First-principles data

Task: estimate the r2SCAN result for an O atom (neighbours Ga at 1.92 Å (which has 5 O), Zn at 1.97 Å (3 O), In at 2.30 Å (5 O), In at 2.37 Å (6 O); 3.67 Å from the defect) at an O vacancy (charge +2; the missing O was bonded to 1 In, 1 Ga and 1 Zn; nearest metals Zn at 2.3 Å, Zn at 2.8 Å, Ga at 3.0 Å, Ga at 3.0 Å and In at 3.2 Å) in melt-quenched amorphous InGaZnO4 (quench rate 3 K/ps) (remark: such values missed their lab check; a learned potential made the glass).
Answer: ¹⁷O quadrupolar coupling constant C_Q 2.23 MHz and EFG asymmetry parameter η 0.52